Computed values

| crystal | symmetry | case | functional | result |
|---|---|---|---|---|
| tetragonal Al₂NiRu | P4/mmm | under biaxial strain of +2% in the (110) plane | PBEsol | cell length a 2.983 Å; unit-cell parameter c 5.786 Å; density ρ 6.895 g/cm³; average nearest-neighbor distance ⟨d_NN⟩ 2.530 Å; shortest Al–neighbor distance in the first coordination shell 2.530 Å; maximum distance from Al to its first-shell neighbors 2.983 Å |
| monoclinic GeN₄Si₂ | Pm | under biaxial strain of -1.6% in the (100) plane | PBE | cell length a 7.853 Å; cell parameter along the b axis 2.948 Å; unit-cell parameter c 7.716 Å; density ρ 3.927 g/cm³; average nearest-neighbor distance ⟨d_NN⟩ 1.754 Å; shortest Ge–neighbor distance in the first coordination shell 1.820 Å |